First-principles data

double perovskite Cs2AgSbCl6 in Fm-3m, neutral Cs vacancy, 30-atom cell, from the pure elements; PET-MAD-S 1.6 (machine-learned potential); defect formation energy 4.07 eV
YLu₃O₆ in R3; PBEsol; ε(0) 14.9
TlAlPAs(112̄0) in P3m1, t_film = 8.2 Å; PBEsol; ionization potential (IP) 5.35 eV
GeSb₂S₄ in R3m, iodine dopant on a sulfur site (site 3 of 4), 1-in-16 replacement; MACE-MPA-0 (machine-learned potential) (remark: doubtful: it includes the strain energy of another functional's geometry); substitution energy E_sub 0.72 eV
rock-salt KF(001), t_film = 13.5 Å; PBE; CBM depth below vacuum 0.80 eV
Al6As5P in P31m; SevenNet-l3i5 (machine-learned potential); V/N 23.0 A^3/atom
EuO in Fm3̄m; PBEsol; mean Fermi velocity ⟨vF⟩ 1.385 10⁵ m/s; largest on-site spin moment 6.662 μB [observed: ordered moment = 6.9 μB (rock salt, for Eu)]
tetragonal AgO(001), t_film = 4.6 Å; PBEsol; vacuum work function 5.59 eV
SrPdPtAs₂(110) in P4/nmm, t_film = 8.9 Å; PBEsol; surface energy per unit area 0.84 J/m^2
YAlO₃ in R32, germanium dopant on an aluminum site, 1-in-8 replacement; PBE+U; net spin magnetisation per cell 0.999 μB; largest on-site spin moment 0.310 μB
ordered Ga₀.₈Al₀.₂As in Cm, neutral gallium vacancy (site 4 of 4), supercell size: 30 atoms, reference: pure elements; PBEsol (remark: doubtful: it includes the strain energy of another functional's geometry); defect formation energy 3.68 eV
wurtzite CdSe(101̄0), t_film = 7.4 Å; PBE; CBM depth below vacuum 4.30 eV [observed: CdSe (hexagonal, P63mc): electron affinity = 4.95 eV]